We ran r2SCAN on hexagonal Fe6Ge6Sc in P6/mmm and found that its lightness (L*) is 77, its a* value is -1, its CIE b* is 6 and its chroma in the CIE L*a*b* colour space is 6.
When cubic Al2Hf in Fd-3m is calculated with r2SCAN, the cell volume per atom is 17.1 Å3/atom.